| Formula | Symmetry | Case | Functional | Remark | Highest zone-center phonon [cm⁻¹] |
|---|---|---|---|---|---|
| CaMgZn₂In | I-4m2 | keeping the CaMgZn₂Al lattice | SG4 | without LO-TO splitting | 266 |
| D022 NbPd₃ | I4/mmm | - | PET-OMat-S (machine-learned potential) | without LO-TO splitting | 196 |
| KLi₂BiS₄ | I-42m | - | HSE | without LO-TO splitting | 345 |
| Zr₂TiAu | P4/mmm | (100)-plane biaxial strain: +1.6% | HSE | without LO-TO splitting | 232 |